First-principles data

[r2SCAN, for the best-conducting or the mean polarisation] Dy2Cr2C3 (space group C2/m) (remark: above a zero of ε1 at 0.83 eV that is too damped to count): lowest plasmon energy for the electric field along the most conductive direction or averaged over directions = 16.35 eV
[r2SCAN] PrPdGa3 (space group I-4m2): density ρ = 7.89 g/cm3, decomposition energy (negative if stable) = 37 meV/atom, DOS(E_F) = 0.35 per eV per atom
[r2SCAN] SrV4O10 (space group P-1): fraction of the positive contribution to thermal expansion canceled by modes with negative Grüneisen parameters at room temperature (r2SCAN) = 5 %, fully quasi-harmonic mean linear thermal expansivity at room temperature computed with r2SCAN = 6.6 ppm/K, r2SCAN thermoelastic relaxation strength Δ at room temperature = 4.27 parts per thousand
[AMSET (on r2SCAN's bands)] tetragonal SrHBr (space group #129): electron mobility in the photodiode = 19.4 cm²/(V s), hole drift mobility in the photodiode = 8.8 cm²/(V s)
[a symmetry test for polarity (on r2SCAN's structure)] tetragonal CdBeS2 (space group #122): intrinsic coercive field = 0 MV/cm
[ensemble Monte Carlo (on r2SCAN's valleys corrected by HSE06)] Zn4BeS5 (space group I-4m2): drop in electron drift velocity from its peak to its value at twice the peak field = 20 %, electron peak velocity v_peak = 1.74 10⁷ cm/s, electric field to reach 90% of the maximum electron drift velocity = 70 kV/cm, longitudinal electron mobility (∥ E, Monte Carlo) = 430 cm²/(V s), electron peak-velocity field = 100 kV/cm, electron ⟨E⟩ at 100 kV/cm = 0.240 eV
[HSE06] monoclinic Sr2HoMoO6 (space group #14) (remark: 4f levels left out): computed min. direct gap = 1.44 eV
[r2SCAN] Sr3Mg7Ga4 (space group C2/m): cell volume per atom = 25.1 Å^3/atom
[r2SCAN] Ti2GaC MAX phase: electrical resistivity of a square nanowire 8 nm wide at room temperature (r2SCAN, with any SOC correction) = 19.3 μΩ-cm, Drude relaxation time at room temperature (r2SCAN, with any spin-orbit correction) = 22.3 fs, phonon contribution to the resistivity at 77 K from Ziman's formula with the r2SCAN functional and any spin-orbit coupling (SOC) correction = 1.55 μΩ-cm, r²SCAN intraband plasma frequency with spin-orbit coupling correction, if any = 3.87 eV, temperature coefficient of the phonon-limited resistivity at room temperature = 0.419 % per K, resistivity anisotropy ρ_max/ρ_min (r2SCAN, with any spin-orbit correction) = 4.91
[HSE06] tetragonal Cu2BeGeS4 (space group #82): cell volume per atom = 17.3 Å^3/atom
[r2SCAN] monoclinic Hf4ZrC4 (space group #12): net magnetic moment μ = 0.00 μ_B/atom
[HSE06] monoclinic Sc3AsTe3 (space group #11) (remark: without scattering by electrons): a-axis lattice thermal conductivity at room temperature (BTE, HSE06) = 2.76 W/m-K, phononic thermal conductivity κ_ph parallel to the crystallographic b axis at room temperature from the BTE at the HSE06 level = 5.38 W/m-K, c-axis κ_l at room temperature obtained by solving the BTE at the HSE06 level = 2.85 W/m-K, average lattice thermal conductivity without isotope scattering at room temperature from the Boltzmann transport equation using HSE06 = 3.73 W/m-K, highest principal lattice thermal conductivity at room temperature from the Peierls–Boltzmann equation with the HSE06 hybrid functional = 5.38 W/m-K